Computed values

At the r²SCAN level, an O atom (bonded to 1 Ga and 2 Zn; 3.74 Å from the defect) at an O vacancy (charge 0; the missing O was bonded to 1 Ga and 2 Zn; nearest metals Zn at 1.8 Å, Zn at 2.4 Å, Ga at 3.5 Å, Zn at 3.6 Å and Zn at 3.6 Å) in non-crystalline InGaZnO4 (remark: not checked against measurements; a learned potential made the glass; it may ionize in a larger cell; includes a lasting rearrangement of the glass; with the core hole its sign may differ) shows an initial-state contribution to the O 1s binding energy shift from the average over O atoms in the defect-free film of -0.63 eV and a defect-induced initial-state shift in the O 1s binding energy of the same atom of -0.25 eV.